Computed values

PET-OMat-S (machine-learned potential) run on BaCaIr2N2 [P-4m2], Sr substituting for Ca, 1 in 4 finished: substitutional energy = 0.30 eV
DFT (PBEsol) run on As2W [C2/m], vanadium replacing W, 1 in every 12 substituted finished: substitutional energy = -1.11 eV
HSE06 hybrid DFT run on orthorhombic BW, Al_B, 1 in every 14 substituted finished: substitutional energy = 2.99 eV
DFT (PBEsol) run on BeHg3Te6Zn2 [Cm], Bi_Te (next to 1 Hg and 3 Zn), 1 in every 18 substituted finished: substitutional energy = 1.57 eV
DFT (PBEsol) run on BiRhS2 [R-3m], Cl_S, 1 in every 14 substituted finished: substitutional energy = 0.20 eV
r2SCAN+D3(BJ)-ATM run on O8SiTi3 [P2/m], Al_Si, 1 in every 4 substituted finished: substitutional energy = 0.61 eV
r2SCAN+D3(BJ) run on AsS [C2/m], Sb_S, 1 in every 24 substituted finished: substitutional energy = 0.91 eV
r2SCAN meta-GGA run on Ga3Ge2NiSc3 [P31m], Si_Ge, 1 in every 6 substituted finished: substitutional energy = 0.06 eV